First-principles data

Formula; Symmetry; System; Method; Remark; Result
BaBiO3; P-1; substitutional Se on the Bi site (site 2 of 2), 1 in 6; hybrid DFT (HSE06); doubtful: the cell isn't fully relaxed; substitution energy 1.21 eV
Li2NiO2 (0001) surface; P-3m1; 14.8 Å film; hybrid DFT (HSE06); -; net magnetic moment 0.40 μB per atom
Ta3Mo5; I4mm; substitutional vanadium on the Ta site (next to 8 Mo and 6 Ta), 1 in 12; hybrid DFT (HSE06); -; substitution energy 0.30 eV
GaTaO4; I41md; (110) surface, 11.6 Å film; DFT (r2SCAN); -; electron affinity 5.08 eV
SrAu6Si (10-10) surface; R-3m; 7.7 Å film; hybrid DFT (HSE06); -; work function 4.19 eV
Y2MnGa3; P63/mmc; (10-10) surface, 14.3 Å film; DFT (PBEsol); -; "density of states within about 0.2 eV of the Fermi level 0.708 states/eV per atom; spin polarisation near the Fermi level -17.07 %; largest spin moment on one atom 3.032 μB"
TiMnIrZn (110) surface; F-43m; 4.2 Å film; r²SCAN+rVV10; doubtful; work function 4.34 eV
Cd3Zn2S5 (100) surface; C2; 8.9 Å film; DFT (LDA); -; ionization potential 5.99 eV
Pd2Au3Sn2 (010) surface; C2/m; 8.7 Å film; DFT (r2SCAN); doubtful; density of states within about 0.2 eV of the Fermi level 0.346 states/eV per atom
AgGaP2S6; C2; -; HSE06+D3; -; "lattice constant a 6.039 Å; lattice constant b 10.46 Å; lattice constant c 6.886 Å; density 3.439 g/cm³; mean distance to the nearest neighbour 2.141 Å; β of the conventional cell 106.5 °"
MgY4In3 (100) surface; I4/mmm; 10.5 Å film; DFT (PBEsol); -; density of states within about 0.2 eV of the Fermi level 0.854 states/eV per atom
MgGeO3 ilmenite; -; substitutional Nb on the Ge site, 1 in 8; TASK; -; "net spin moment of the cell 0.996 μB; largest spin moment on one atom 0.781 μB"